Simulation summary

When HfNb3Zn8 in P3m1 is calculated with r2SCAN, the C11 is 253 GPa, the C12 is 78.6 GPa, the C13 is 96.4 GPa, the C33 is 244 GPa, the C44 is 87.5 GPa and the C14 is -1.0 GPa. We ran r2SCAN on Ta4Cu3 in P6/mmm and found that its C11 is 335 GPa, its C12 is 152 GPa, its C13 is 108 GPa, its C33 is 400 GPa and its C44 is 80.3 GPa.